Simulation summary

PBEsol on HSE06 geometries predicts that B_Mg-Ti_Mg in rocksalt magnesium monoxide (charge -1, spin 1, about Cs symmetry, nucleus: Mg with 6 O at 1.96 to 2.14 Å, 6.64 Å from the atom with the most spin) has a CQ(²⁵Mg) of -8.65 MHz and a site spin magnetisation (Voronoi-cell integration) of 0.005 electrons.